DFT results

At the DFT-HSE06 level, Sr4Te3S (Pm-3m, No. 221) (remark: doubtful: it includes the strain energy of another functional's geometry) shows an energy relative to the composition-weighted average of SrS and SrTe in their Fm-3m forms of 70.95 meV/atom.